DFT results

## Ru3RhAl4 (space group P4/mmm), P4/mmm chemical order, 33% hetero-pairs
r²SCAN results
energy relative to the Im-3m order: -2.408 meV/atom